Computed values

crystal	case	theory	Si-Ge Wiberg bond order (bond to the leaving group)	IAO-derived charge of the silicon center [e]	IAO charge on the leaving Ge [e]	WBI of the forming Si–O bond
first transition state in the aqueous oxidation of the Si-Ge bond of SiH(GeH3)(OH)-GeH3 (a cluster model of SiGe) by H2O2 with HF	3 further explicit waters, etchant at 1 mol/L, its parts already together, multistep oxidation; at this point: Si-O forms and 5 H transfers	ωB97M-V/SMD//B3LYP-D4	0.96	0.72	0.19	0.31